First-principles data

When the CNTaW(101) surface (Pmm2) is calculated with r2SCAN, the γ_surf is 3.57 J/m².